{"compound": "interstitial O near the interface of amorphous HfO2 on amorphous InGaZn4O7", "system": "4.0 Å into the amorphous InGaZn4O7 from interface 2, bonded to 1 O at charge +2, bonded to 4 Zn at charge -2", "method": "TASK", "remark": "one site in one model; a metastable level in HSE06; the glass itself may hold the carrier; the same calculation in HSE06 missed its lab check", "transition level above valence band of amorphous InGaZn4O7 (0/-1) [eV]": 0.73, "transition level above valence band of amorphous InGaZn4O7 (-1/-2) [eV]": 0.63}